DFT results

Compound	System	Functional	Remark	Bond length d(O-Si) [angstrom]	Oxygen–zirconium bond distance to the adsorbate [angstrom]
α-cristobalite SiO2(101) with 4.9 Q³ silanols/nm²	surface O atom (bonded to Si, and to Zr of the adsorbate; level with the adsorbate-free surface's top heavy atom; one of 2 alike) beside the adsorbed product of the step O-H* + O-ZrCl3* → (O)2ZrCl2* + HCl (earlier: ZrCl4 binds at O-H and loses Cl as HCl), surface coverage 0.61 nm⁻²	r²SCAN+rVV10	the product may have lower forms	1.63	1.93